| formula | case | theory | remark | C_Q (e²qQ/h) of ¹⁷O [MHz] | asymmetry parameter η of the electric field gradient tensor |
|---|---|---|---|---|---|
| InGaZnO₄ (amorphous) | O atom (bonded to 2 In and 1 Ga; 3.93 Å from the defect) at interstitial H (charge -1; as a hydroxyl; nearest metals Ga at 2.4 Å, In at 2.6 Å, Ga at 2.7 Å, Zn at 2.8 Å and In at 3.3 Å) | r²SCAN | such values missed their lab check; a learned potential made the glass; it may ionize in a larger cell; metals trap two of the electrons, and in HSE06 such forms are almost never as stable as charge +1 | 4.45 | 0.68 |